Simulation summary

r²SCAN predicts that the (111) surface of SmNiB4 (I4/mmm) (no spin) has a surface formation energy of 1.93 J m⁻².